First-principles data

Task: estimate the r2SCAN on HSE06 geometries result for a Nb substitutional in C (Fd-3m, no. 227) (charge 0, spin 1/2, about D2d symmetry, nucleus: C with 4 C at 1.50 to 1.56 Å, 2.57 Å from the atom with the most spin, mean of 4 alike) (remark: in a test radical the isotropic part was over 25% off the all-electron value).
Answer: isotropic ¹³C hyperfine coupling constant -0.40 MHz and dipolar part of the ¹³C hyperfine interaction, (A∥ − A_iso)/2 0.75 MHz